When C18H32CuN2O8P2 (P-1, #2) is calculated with r2SCAN+rVV10, the zz component of the N electric-field-gradient tensor in its principal axis system is -6.17 ×10²¹ V/m², the EFG asymmetry parameter η at the N site is 0.21, the N quadrupolar coupling magnitude is 3.05 MHz, the highest N NQR frequency is 2.45 MHz, the zz component of the Cu electric-field-gradient tensor in its principal axis system is -14.4 ×10²¹ V/m² and the EFG asymmetry parameter η at the Cu site is 0.11.
We ran r2SCAN+rVV10 on Sr6Bi2SbP (P21/c, #14) and found that its zz component of the Bi electric-field-gradient tensor in its principal axis system is -13.3 ×10²¹ V/m², its EFG asymmetry parameter η at the Bi site is 0.51, its Bi quadrupolar coupling magnitude is 136 MHz, its highest Bi NQR frequency is 22.1 MHz, its zz component of the Sb electric-field-gradient tensor in its principal axis system is 8.05 ×10²¹ V/m² and its EFG asymmetry parameter η at the Sb site is 0.74.
We ran r2SCAN+rVV10 on Cs2LiAcCl6 (Fm-3m, #225) and found that its zz component of the Cs electric-field-gradient tensor in its principal axis system is 0.00 ×10²¹ V/m², its zz component of the Li electric-field-gradient tensor in its principal axis system is 0.00 ×10²¹ V/m², its zz component of the Ac electric-field-gradient tensor in its principal axis system is 0.00 ×10²¹ V/m², its zz component of the Cl electric-field-gradient tensor in its principal axis system is 1.73 ×10²¹ V/m², its EFG asymmetry parameter η at the Cl site is 0.00 and its Cl quadrupolar coupling magnitude is 3.41 MHz.
We ran r2SCAN on MgIn3Sn (P21/c) and found that its zz component of the Mg electric-field-gradient tensor in its principal axis system is -0.64 ×10²¹ V/m², its EFG asymmetry parameter η at the Mg site is 0.58, its Mg quadrupolar coupling magnitude is 3.07 MHz, its highest Mg NQR frequency is 0.870 MHz, its zz component of the Sn electric-field-gradient tensor in its principal axis system is 11.8 ×10²¹ V/m² and its EFG asymmetry parameter η at the Sn site is 0.93.